DFT results

Crystal & System & Functional & Remark & Result \\
\hline
Ge–Si bond cleavage in GeH2(SiH3)-SiH3 (a cluster model of SiGe) by HF2⁻ in aqueous solution & 3 further explicit waters, etchant at 1 mol/L, direct path with no adduct & LC-ωPBE-D3(BJ)/SMD//B3LYP-D4 & this method missed its lab check & reactant-complex free energy at 25 °C, referenced to the free reactants 28.2 kJ mol⁻¹; activation free energy with respect to the isolated reactants at 25 °C (Ge–Si scission with Ge–F formation and H transfer) 172.8 kJ mol⁻¹; Gibbs free energy change from the separated reactants to the product complex at 25 °C 36.7 kJ mol⁻¹ \\
wet chemical oxidation of the Si-Si bond of SiF3-SiH3 (Si cluster model) with aqueous H2O2 & 3 further explicit waters, etchant at 1 mol/L, multistep oxidation & ωB97M-V/C-PCM//B3LYP-D4 & this method missed its lab check & reactant-complex free energy at 25 °C, referenced to the free reactants 26.6 kJ mol⁻¹; ΔG of TS1 for Si-O bond formation at 25 °C with respect to the separate reactants 34.3 kJ mol⁻¹; Gibbs free energy of the first intermediate (adduct) relative to the separated reactants at 25 °C 32.8 kJ mol⁻¹; G(INT2, adduct) − G(separated reactants) at 25 °C 40.5 kJ mol⁻¹; Gibbs energy of the third transition state relative to the separated reactants (Si-O forms, Si-Si breaks, O-O breaks and H transfer, 25 °C) 73.1 kJ/mol; Gibbs free energy change from the separated reactants to the product complex at 25 °C -516.1 kJ mol⁻¹ \\
Si–Si cleavage through HF-assisted water attack on Si(SiH3)2(OH)-SiH3 (a molecular model of silicon) in aqueous solution & 3 further explicit waters, etchant at 1 mol/L, associative path & ωB97M-V/SMD//B3LYP-D4 & this method missed its lab check & reactant-complex free energy at 25 °C, referenced to the free reactants 22.8 kJ mol⁻¹; Gibbs free energy of the first transition state (Si-O bond formation and H transfer) relative to the separated reactants at 25 °C 109.2 kJ mol⁻¹; relative Gibbs energy of the intermediate adduct (25 °C, separated reactants taken as zero) 102.5 kJ mol⁻¹; ΔG(25 °C) for separated reactants → TS2 (2 H transfers accompanying Si–Si cleavage) 125.6 kJ mol⁻¹; Gibbs free energy change from the separated reactants to the product complex at 25 °C -58.8 kJ mol⁻¹ \\
aqueous cleavage of the Si-O bond of SiH3-OSiH3 (a cluster model of hydrogen silsesquioxane) by acid hydrolysis with H3O⁺ & 3 further explicit waters, etchant at 1 mol/L, associative path & ωB97M-V/SMD//B3LYP-D4 & this method missed its lab check; probably too high, as the hydronium must stay beside the bond & reactant-complex free energy at 25 °C, referenced to the free reactants 37.9 kJ mol⁻¹; Gibbs free energy of the first intermediate (adduct) relative to the separated reactants at 25 °C 71.2 kJ mol⁻¹; free energy of the hydrogen-transfer transition state TS2 with respect to the isolated reactants at 25 °C 72.2 kJ mol⁻¹; G(INT2, adduct) − G(separated reactants) at 25 °C 69.2 kJ mol⁻¹; G_rel of the 3rd TS (Si–O bond scission with H transfer, T = 25 °C, zero at isolated reactants) 71.7 kJ mol⁻¹; Gibbs free energy change from the separated reactants to the product complex at 25 °C 51.5 kJ mol⁻¹ \\
the aqueous oxidation of the Ga-As bond of GaCl2(H2O)-AsH2 (a cluster model of GaAs) by H2O2 & 3 further explicit waters, etchant at 1 mol/L, multistep oxidation & r2SCAN-D4/SMD//B3LYP-D4 & this method missed its lab check; includes the metal's uptake of water; the metal may hold too few waters & reactant-complex free energy at 25 °C, referenced to the free reactants 4.6 kJ mol⁻¹; Gibbs energy of the first transition state relative to the separated reactants (As-O forms, O-O breaks and 3 H transfers, 25 °C) 43.2 kJ/mol; Gibbs energy of the intermediate relative to the separated reactants (with the bond whole and no new group other than water on the metal after the oxidant has split, 25 °C) -277.4 kJ/mol; Gibbs free energy change from the separated reactants to the product complex at 25 °C -311.1 kJ mol⁻¹ \\
the aqueous cleavage of the Ge-Si bond of Ge(OH)3-SiH3 (a cluster model of SiGe) by F⁻ & 3 further explicit waters, etchant at 1 mol/L, associative path & DLPNO-CCSD(T)/CBS//B3LYP-D4 plus ωB97M-V/SMD solvation & this method missed its lab check & reactant-complex free energy at 25 °C, referenced to the free reactants 27.0 kJ mol⁻¹; ΔG of TS1 for Ge-F bond formation at 25 °C with respect to the separate reactants 45.5 kJ mol⁻¹; Gibbs free energy of the first intermediate (adduct) relative to the separated reactants at 25 °C 43.1 kJ mol⁻¹; ΔG(isolated reactants → transition state 2) for cleavage of the Ge–Si bond at 25 °C 152.6 kJ mol⁻¹; Gibbs free energy change at 25 °C from the separated reactants to the second intermediate, with the bond broken and a new group bonded to the central atom 140.6 kJ mol⁻¹; Gibbs energy ΔG of transition state 3 (hydrogen transfer step) with respect to infinitely separated reactants at 25 °C 142.8 kJ mol⁻¹ \\
H3PO4-assisted hydrolysis of the Si–O bond in the SiO2 cluster model Si(OH)F2-OSiH3 in aqueous solution & 3 further explicit waters, etchant at 1 mol/L, associative path & DLPNO-CCSD(T)/CBS//B3LYP-D4 plus ωB97M-V/SMD solvation & this method missed its lab check & reactant-complex free energy at 25 °C, referenced to the free reactants 17.7 kJ mol⁻¹; ΔG of TS1 for Si-O bond formation at 25 °C with respect to the separate reactants 47.5 kJ mol⁻¹; Gibbs free energy of the first intermediate (adduct) relative to the separated reactants at 25 °C 42.6 kJ mol⁻¹; free energy of the hydrogen-transfer transition state TS2 with respect to the isolated reactants at 25 °C 54.9 kJ mol⁻¹; G(INT2, adduct) − G(separated reactants) at 25 °C 51.7 kJ mol⁻¹; Gibbs free energy of the third intermediate (adduct) relative to the separated reactants at 25 °C 50.5 kJ mol⁻¹ \\
the aqueous cleavage of the Si-Ge bond of Si(GeH3)2F-GeH3 (a cluster model of SiGe) by HF & 3 further explicit waters, etchant at 1 mol/L, associative path & ωB97M-V/SMD//B3LYP-D4 & this method missed its lab check & reactant-complex free energy at 25 °C, referenced to the free reactants 28.2 kJ mol⁻¹; Gibbs activation energy ΔG‡ of TS1 measured from the separate reactants (2 H transfers with formation of the Si-F bond, 25 °C) 36.3 kJ mol⁻¹; relative Gibbs energy of the intermediate adduct (25 °C, separated reactants taken as zero) 27.8 kJ mol⁻¹; ΔG(TS2, Si–Ge cleavage + H transfer) vs. separated reactants at 25 °C 77.3 kJ mol⁻¹; Gibbs free energy change from the separated reactants to the product complex at 25 °C -63.2 kJ mol⁻¹ \\
the aqueous cleavage of the Ta-N bond of TaO(OH)2-NHTaO(OH)2 (a cluster model of the oxidised surface of a nitride of Ta) by HF2⁻ & 3 further explicit waters, etchant at 1 mol/L, a path on which the metal first binds the new group & ωB97M-V/SMD//B3LYP-D4 & this method missed its lab check; includes the metal's uptake of water; the metal may hold too few waters; forms with a further bridge, which can be much lower, were left out & reactant-complex free energy at 25 °C, referenced to the free reactants -103.0 kJ mol⁻¹; Gibbs free energy of the first transition state (Ta-F bond formation and H transfer) relative to the separated reactants at 25 °C -71.9 kJ mol⁻¹; relative Gibbs energy ΔG of the intermediate (bond uncleaved, incoming non-water group bound to the metal, 25 °C, separated reactants as zero) -155.4 kJ mol⁻¹; ΔG(TS2, Ta–N cleavage + H transfer) vs. separated reactants at 25 °C -102.0 kJ mol⁻¹; Gibbs free energy change from the separated reactants to the product complex at 25 °C -206.7 kJ mol⁻¹ \\
the aqueous cleavage of the Si-O bond of Si(OH)3-OSi(OH)3 (a cluster model of SiO2) by H2SO4 & 3 further explicit waters, etchant at 1 mol/L, its parts already together, associative path & ωB97M-V/SMD//B3LYP-D4 & this method missed its lab check & reactant-complex free energy at 25 °C, referenced to the free reactants 9.8 kJ mol⁻¹; Gibbs free energy of the first transition state (Si-O bond formation and H transfer) relative to the separated reactants at 25 °C 61.5 kJ mol⁻¹; Gibbs free energy of the first intermediate (adduct) relative to the separated reactants at 25 °C 58.1 kJ mol⁻¹; free energy of the hydrogen-transfer transition state TS2 with respect to the isolated reactants at 25 °C 63.5 kJ mol⁻¹; G(INT2, adduct) − G(separated reactants) at 25 °C 57.6 kJ mol⁻¹; Gibbs free energy change from the separated reactants to the product complex at 25 °C 30.3 kJ mol⁻¹ \\
aqueous cleavage of the Si-O bond of Si(OH)2-O in the ring Si(OH)2O(Si(OH)2O) (a cluster model of strained SiO2) by F⁻ & 3 further explicit waters, etchant at 1 mol/L, associative path & DLPNO-CCSD(T)/CBS//B3LYP-D4 plus ωB97M-V/SMD solvation & this method missed its lab check & reactant-complex free energy at 25 °C, referenced to the free reactants 4.3 kJ mol⁻¹; ΔG of TS1 for Si-F bond formation at 25 °C with respect to the separate reactants 26.6 kJ mol⁻¹; relative Gibbs energy of the intermediate adduct (25 °C, separated reactants taken as zero) -40.8 kJ mol⁻¹; ΔG(isolated reactants → transition state 2) for cleavage of the Si–O bond at 25 °C -32.7 kJ mol⁻¹; Gibbs free energy change from the separated reactants to the product complex at 25 °C -72.2 kJ mol⁻¹ \\
breaking of the silicon-silicon bond in SiH2(SiH3)-SiH3 (a molecular model of silicon) by the F⁻ ion in water & 3 further explicit waters, etchant at 1 mol/L, associative path & DLPNO-CCSD(T)/CBS//B3LYP-D4 plus ωB97M-V/SMD solvation & this method missed its lab check & reactant-complex free energy at 25 °C, referenced to the free reactants 37.7 kJ mol⁻¹; ΔG of TS1 for Si-F bond formation at 25 °C with respect to the separate reactants 77.3 kJ mol⁻¹; Gibbs free energy of the first intermediate (adduct) relative to the separated reactants at 25 °C 69.1 kJ mol⁻¹; Gibbs free energy change at 25 °C from the separated reactants to the second intermediate, with the bond broken and a new group bonded to the central atom 104.2 kJ mol⁻¹; Gibbs free energy change from the separate reactants to transition state 3 (forming the Si–O bond and transferring H) at 25 °C 110.4 kJ mol⁻¹; Gibbs free energy change from the separated reactants to the product complex at 25 °C -20.9 kJ mol⁻¹ \\
cleavage of the Si–H bond in SiH(SiH3)2-H (Si cluster model) by aqueous OH⁻ & 3 further explicit waters, etchant at 1 mol/L, associative path & LC-ωPBE-D3(BJ)/SMD//B3LYP-D4 & this method missed its lab check & reactant-complex free energy at 25 °C, referenced to the free reactants 30.5 kJ mol⁻¹; ΔG of TS1 for Si-O bond formation at 25 °C with respect to the separate reactants 52.9 kJ mol⁻¹; Gibbs free energy of the first intermediate (adduct) relative to the separated reactants at 25 °C 43.8 kJ mol⁻¹; ΔG(isolated reactants → transition state 2) for cleavage of the Si–H bond at 25 °C 73.6 kJ mol⁻¹; Gibbs free energy change at 25 °C from the separated reactants to the second intermediate, with the bond broken and a new group bonded to the central atom 65.9 kJ mol⁻¹; Gibbs free energy change from the separated reactants to the product complex at 25 °C -52.3 kJ mol⁻¹ \\
aqueous cleavage of the Si-O bond of Si(OH)2-O in the ring Si(OH)2O(Si(OH)2O)2 (a cluster model of strained SiO2) by HF & 3 further explicit waters, etchant at 1 mol/L, associative path & ωB97M-V/C-PCM//B3LYP-D4 & this method missed its lab check & reactant-complex free energy at 25 °C, referenced to the free reactants 9.5 kJ mol⁻¹; Gibbs free energy of the first transition state (Si-F bond formation and H transfer) relative to the separated reactants at 25 °C 55.6 kJ mol⁻¹; relative Gibbs energy of the intermediate adduct (25 °C, separated reactants taken as zero) 44.8 kJ mol⁻¹; ΔG(TS2, Si–O cleavage + H transfer) vs. separated reactants at 25 °C 46.6 kJ mol⁻¹; Gibbs free energy change from the separated reactants to the product complex at 25 °C -3.6 kJ mol⁻¹ \\
the aqueous oxidation of the Si-Si bond of Si(OSiH3)(SiH3)(OH)-SiH3 (a cluster model of silicon with oxygen) by HO2⁻ & 3 further explicit waters, etchant at 1 mol/L, multistep oxidation & ωB97M-V/C-PCM//B3LYP-D4 & this method missed its lab check & reactant-complex free energy at 25 °C, referenced to the free reactants -20.4 kJ mol⁻¹; ΔG of TS1 for Si-O bond formation at 25 °C with respect to the separate reactants 7.9 kJ mol⁻¹; relative Gibbs energy of the intermediate adduct (25 °C, separated reactants taken as zero) -20.0 kJ mol⁻¹; Gibbs free energy of TS2 (Si–O formation, Si–Si and O–O cleavage, H transfer) relative to the separated reactants at 25 °C 3.2 kJ mol⁻¹; Gibbs free energy change from the separated reactants to the product complex at 25 °C -568.9 kJ mol⁻¹ \\
In–Sb bond cleavage in InCl2(H2O)-SbH2 (a cluster model of InSb) by H3PO4 in aqueous solution & 3 further explicit waters, etchant at 1 mol/L, a path on which the metal first binds the new group & LC-ωPBE-D3(BJ)/SMD//B3LYP-D4 & this method missed its lab check; includes the metal's uptake of water; the metal may hold too few waters & reactant-complex free energy at 25 °C, referenced to the free reactants 14.1 kJ mol⁻¹; ΔG of TS1 for In-O bond formation at 25 °C with respect to the separate reactants 16.4 kJ mol⁻¹; G_rel of the 1st intermediate (intact bond, new metal-bound group other than H2O, T = 25 °C, referenced to separated reactants) -12.6 kJ mol⁻¹; Gibbs free energy change from the isolated reactants to the second transition state (involving 2 H transfers) at 25 °C 71.9 kJ mol⁻¹; relative free energy of the bond-intact second intermediate bearing a new non-aqua ligand on the metal (25 °C, sum of isolated reactants set to zero) 17.6 kJ mol⁻¹; G(TS3, In-Sb breaking) − ΣG(isolated reactants) at 25 °C 31.8 kJ mol⁻¹ \\